Simulation summary

| Compound | Space group | System | Method | Remark | Energy of formation [eV] |
|---|---|---|---|---|---|
| La$_2$AsTe | P4/mmm | neutral Te-on-As antisite defect ($\mathrm{Te_{As}}$), 32-atom supercell, elemental reference states | r²SCAN+SOC | doubtful: it includes the strain energy of another functional's geometry | -0.2 |
| MgTiPd | P4/nmm | neutral Ti vacancy ($\mathrm{V_{Ti}}$), 54-atom supercell, elemental reference states | r²SCAN+rVV10 | doubtful | 3.6 |
| kotulskite (palladium monotelluride) | - | neutral Pd self-interstitial ($\mathrm{Pd_{i}}$), tellurium-rich, 32 atoms/cell | OFR2 | doubtful: it includes the strain energy of another functional's geometry | 1.2 |
| Hf7TaC6N2 | Cm | neutral Hf vacancy (site 1 of 7), 48-atom cell, from the pure elements | WC | doubtful: it includes the strain energy of another functional's geometry | 6.5 |
| Ca$_2$Ir$_2$GaSi | P4mm | neutral Si-on-Ga antisite defect ($\mathrm{Si_{Ga}}$), 24-atom supercell, elemental reference states | OFR2 | doubtful: it includes the strain energy of another functional's geometry | -0.5 |
| ZrTiV$_2$Si$_8$ | P1 | neutral Si vacancy ($\mathrm{Vac_{Si}}$) (next to 6 Si, 2 Ti, 2 V and 2 Zr), 36-atom supercell, elemental reference states | HSE06 | doubtful: it includes the strain energy of another functional's geometry | 0.2 |
| hexagonal close-packed barium | - | neutral Ne interstitial ($\mathrm{Ne_{i}}$), 36-atom supercell, elemental reference states | r²SCAN | - | 0.8 |
| CaScPt2Al | I-4m2 | neutral H interstitial, 25-atom cell, from the pure elements | HSE06 | doubtful: it includes the strain energy of another functional's geometry | 0.0 |
| IrRh2Al3 | P4/mmm | neutral Ir vacancy, 24-atom cell, from the pure elements | LAK | doubtful: it includes the strain energy of another functional's geometry | 2.0 |
| Hf$_3$Zr$_4$CN$_6$ | P1 | neutral N vacancy ($\mathrm{V_{N}}$) (site 1 of 6), 28-atom supercell, elemental reference states | PET-OMat-S (machine-learned potential) | - | 3.5 |
| Sn$_4$S$_7$Te | Pm | neutral S-on-Sn antisite defect ($\mathrm{S_{Sn}}$) (site 1 of 4), 24-atom supercell, elemental reference states | r²SCAN+SOC | doubtful: it includes the strain energy of another functional's geometry | 2.7 |
| MgLa2Cu2 | P4/mbm | neutral Cu vacancy, 30-atom cell, from the pure elements | BEEF-vdW | doubtful: it includes the strain energy of another functional's geometry | 0.7 |
| SnZnSeTe | Cm | neutral Zn vacancy ($\mathrm{V_{Zn}}$), 36-atom supercell, elemental reference states | vdW-DF3-opt2 | doubtful: it includes the strain energy of another functional's geometry | 1.2 |
| Y2Sc3AlN6 | Pm | neutral N vacancy (site 3 of 6), 24-atom cell, from the pure elements | r²SCAN | - | 3.8 |
| AlBN2 | P-4m2 | neutral B vacancy, 32-atom cell, from the pure elements | MACE-MPA-0 (machine-learned potential) | doubtful: the cell, or its vacuum, may be too small for this result | 5.4 |
| Sc$_2$Ir$_3$Sn$_2$ | R3m | neutral Ir vacancy ($\mathrm{V_{Ir}}$) (site 3 of 3), 28-atom supercell, elemental reference states | LDA | doubtful: it includes the strain energy of another functional's geometry | 1.2 |
| Sc3SnCN | P-3m1 | neutral Sc-on-Sn antisite, 36-atom cell, from the pure elements | PET-MAD-S 1.6 (machine-learned potential) | - | 1.3 |
| PbCdOCl$_2$ | P2$_1$/c | neutral Cd-on-Pb antisite defect ($\mathrm{Cd_{Pb}}$), 40-atom supercell, elemental reference states | r²SCAN+rVV10 | doubtful: it includes the strain energy of another functional's geometry | 1.2 |
| InGa$_2$AlP$_4$ | P1 | neutral In-on-Al antisite defect ($\mathrm{In_{Al}}$), 48-atom supercell, elemental reference states | HSE06 | doubtful: it includes the strain energy of another functional's geometry | 0.9 |
| Pt$_3$TeS$_2$Se$_3$ | P3m1 | neutral S vacancy ($\mathrm{V_{S}}$) (site 1 of 2), 36-atom supercell, elemental reference states | r²SCAN+D3(BJ) | - | 2.2 |
| CaRhGa3 | I4mm | neutral Ga vacancy (8-fold site), 25-atom cell, from the pure elements | MACE-MPA-0 (machine-learned potential) | - | 1.8 |
| RhCoZnAl | F$\bar{4}$3m | neutral Zn-on-Co antisite defect ($\mathrm{Zn_{Co}}$), 32-atom supercell, elemental reference states | HSE06 | doubtful: it includes the strain energy of another functional's geometry | -0.3 |
| ZrTiTa$_2$N$_4$ | Pmm2 | neutral Ta-on-Ti antisite defect ($\mathrm{Ta_{Ti}}$), 32-atom supercell, elemental reference states | r²SCAN | - | 1.2 |
| Ta$_5$Mo$_3$ | P4/mmm | neutral Ta vacancy ($\mathrm{V_{Ta}}$) (site 3 of 3), molybdenum-rich, 32 atoms/cell | r²SCAN+SOC | doubtful: it includes the strain energy of another functional's geometry | 4.1 |
| SnGeSTe | Pm | neutral S-on-Te antisite defect ($\mathrm{S_{Te}}$), 32-atom supercell, elemental reference states | r²SCAN | doubtful: it includes the strain energy of another functional's geometry | -0.6 |
| Au$_{13}$Cu$_3$ | Amm2 | neutral Cu vacancy ($\mathrm{V_{Cu}}$) (next to 10 Au and 2 Cu), copper-rich, 32 atoms/cell | MACE-MPA-0 (machine-learned potential) | - | 0.5 |
| AuNi₄Tb | No. 216 | neutral gold-on-nickel antisite (AuNi), 24-atom cell, chemical potentials of the pure elements | GGA-PBEsol | - | 0.1 |
| Y$_8$CN$_3$ | R$\bar{3}$m | neutral Y self-interstitial ($\mathrm{Y_{i}}$), 48-atom supercell, elemental reference states | TM | doubtful: it includes the strain energy of another functional's geometry | 4.0 |
| WCrB | Pnma | neutral Cr-on-W antisite defect ($\mathrm{Cr_{W}}$), 24-atom supercell, elemental reference states | GGA-PBEsol | - | 0.4 |
| HfMnInS$_3$ | Cmcm | neutral S vacancy ($\mathrm{V_{S}}$) (4-fold site), 36-atom supercell, elemental reference states | r²SCAN | not the ground state | 3.8 |
| NaZr$_2$AsTe$_2$ | R$\bar{3}$m | neutral Na-on-Te antisite defect ($\mathrm{Na_{Te}}$), 24-atom supercell, elemental reference states | r²SCAN | - | 3.1 |
| ZrCuSiP | P4/nmm | neutral P-on-Si antisite, 32-atom cell, from the pure elements | GGA-PBEsol | - | -0.3 |